Calculated properties

OH on (CH3)3CN-precovered Mo(110) (1.7 (CH3)3CN/nm²) (lateral cell area: 1.75 nm²) was studied in rev-vdW-DF2 (remark: this method missed its lab check on clean surfaces; the clean surface's cell may differ in width), where its E_ads − E_ads(clean surface), positive if weaker equals 0.01 eV.